{"formula": "ordered Ge1.5Si1.5C", "sg": "P3m1, trigonal", "xc": "MS2", "mean density of states in a window of roughly ±0.2 eV centred on EF [states/eV per atom]": 0.258}
{"formula": "Au", "xc": "GGA-PBEsol", "mean density of states in a window of roughly ±0.2 eV centred on EF [states/eV per atom]": 0.284, "⟨vF⟩ [10⁵ m/s]": 13.37, "G_VRH [GPa]": 23.71, "VRH Young's modulus [GPa]": 68.05, "elastic stiffness constant C11 [GPa]": 192.8, "elastic stiffness constant C12 [GPa]": 166.4, "measured": "shear modulus = 28.5 GPa (fcc), Young's modulus = 80 GPa, C11 = 186 GPa (fcc), C12 = 164.5 GPa (single crystal)"}